Simulation summary

Calculations on the cell's unreacted Si-H bonds (9, held in place) around the step SiH4(g) → SiH3* + H* (at two bonded surface atoms (bare Ge and bare Ge)) on otherwise hydrogen-terminated Si(110) surface (slab model with a cell area of 1.3 nm²) with PBEsol Born charges (remark: not checked against measurements; rough, from few k-points) yield a summed infrared intensity of their stretches (before the step, field normal to the surface) of 66 km/mol.

With PBEsol Born charges, we obtain for the cell's unreacted Ge-H bonds (8, held in place) around the step Si2H6(g) → Si2H5* + H* (at two bonded surface atoms (bare Ge and bare Ge)) on otherwise hydrogen-terminated Ge(110) surface (slab model with a cell area of 1.4 nm²) (remark: not checked against measurements; the product may have lower forms; rough, from few k-points) a summed infrared intensity of their stretches (after the step, field normal to the surface) of 90 km/mol.

With PBEsol Born charges, we obtain for the cell's unreacted O-H bonds (3, held in place) around the step O-H* + O-SiCl3* → (O)2SiCl2* + HCl (earlier: SiCl4 binds at O-H and loses Cl as HCl) on amorphous SiO2 surface carrying 4.1 × 10¹⁴ OH/cm² (slab model with a cell area of 1.5 nm²) (remark: not checked against measurements; one small patch, and a learned potential made the glass; the product may have lower forms; rough, from few k-points) a summed infrared intensity of their stretches (after the step, field normal to the surface) of 97 km/mol.

Calculations on the cell's unreacted N-H bonds (16, held in place) around the step N-H* + Hf(NEtMe)4 → N-Hf(NEtMe)3* + HNEtMe on β-Si3N4(0001) with 6.0 NH2 and 6.0 NH per nm² (1.5 nm² cell) with PBEsol Born charges (remark: not checked against measurements; rough, from few k-points) yield a summed infrared intensity of their stretches (before the step, field normal to the surface) of 196 km/mol.

Calculations on the cell's unreacted Ge-H bonds (3, held in place) around the step Si-H* + HfCl4 → Si-HfCl3* + HCl on (2×1)-reconstructed Si0.5Ge0.5(100) surface with each dimer atom capped by a single H (slab model with a cell area of 1.2 nm²) with PBEsol Born charges (remark: not checked against measurements; one random arrangement of the alloy; rough, from few k-points) yield a summed infrared intensity of their stretches (before the step, field normal to the surface) of 77 km/mol.

With PBEsol Born charges, we obtain for the cell's unreacted Si-H bonds (7, held in place) around the step Si-H* + HfCl4 → Si-HfCl3* + HCl on 4H-SiC(0001), with one H on each top Si atom (1.0 nm² cell) (remark: not checked against measurements; rough, from few k-points) a summed infrared intensity of their stretches (before the step, field normal to the surface) of 104 km/mol.